Calculated properties

## ordered In<sub>0.5</sub>Ga<sub>0.5</sub>Se<sub>0.75</sub>Te<sub>0.25</sub> (#160), As<sub>Se</sub> center (site 1 of 3), 1 in 12
r²SCAN+D3(BJ) results
computed largest energy gap near the Fermi level: 0.401 eV
computed HOMO-LUMO gap: 0.000 eV